With HSE06@PBE, we obtain for Ge6Sn2Se7Te (Pm, no. 6) (+1.5% (001) biaxial strain) a theoretical smallest valence-to-conduction band gap at the same k-point of 0.554 eV.

Calculations on Mn3TeO6 (R-3) (-1.5% biaxial strain in the (11-20) plane) with LDA+U (remark: not the ground state) yield a total magnetic moment per atom of 1.5 Bohr magnetons per atom.

Calculations on ordered Sn0.25Si0.75C (P-43m, no. 215) with r²SCAN yield a static dielectric constant ε_0 of 11.

Calculations on Pd3Nb2Se8 (Pbam, no. 55) (-3.6% axial strain in the [100] direction) with GGA-PBEsol yield a unit cell dimension a of 10.34 Å, a cell parameter along the b axis of 15.20 Å, a c-axis length of 3.555 Å, a density ρ of 6.760 g/cm3, a mean nearest-neighbour distance of 2.467 Å and a minimum first-shell distance around Se of 2.418 Å.

With PBEsol0, we obtain for LiCuO2 (R-3m, no. 166) (remark: not the ground state) a total magnetic moment per atom of 0.5 Bohr magnetons per atom.

With GGA-PBEsol, we obtain for SrC2N2Te2 (C2/c, no. 15) a density ρ of 4.069 g/cm3, a mean nearest-neighbour distance of 1.633 Å, a unit cell dimension a of 11.22 Å, a cell parameter along the b axis of 6.888 Å, a c-axis length of 8.341 Å and a β angle of the conventional unit cell of 90.65 deg.

Calculations on TaNbC2 (P4/mmm) with r²SCAN yield a ΔH_f of -0.7 eV atom⁻¹.

Calculations on CdI2-type FeI2 with SevenNet-0 (machine-learned potential) (remark: doubtful: it includes the strain energy of another functional's geometry) yield a ΔH_f of -0.2 eV atom⁻¹. When FeI2 (P-3m1) is measured, the formation enthalpy is -24.2 kcal/mol, or -0.35 eV/atom (298 K).

Calculations on HgCd3S3Se (P3m1, no. 156) with r²SCAN yield a Hill shear modulus of 15.66 GPa, a VRH Young's modulus of 43.09 GPa, an elastic modulus C11 of 80.10 GPa, an elastic modulus C12 of 49.88 GPa and an elastic modulus C13 of 42.52 GPa.

Calculations on LaSn2Ge2 (P-3m1) with PET-OMat-S (machine-learned potential) yield a ΔH_f of -0.3 eV atom⁻¹.

With rVV10, we obtain for CoSb6Te2 (P-62m) a cell volume per atom of 29 Å³/atom.

With MACE-MPA-0 (machine-learned potential), we obtain for CTe3Se (Cm, no. 8) (remark: doubtful: it includes the strain energy of another functional's geometry) a ΔH_f of 0.7 eV atom⁻¹.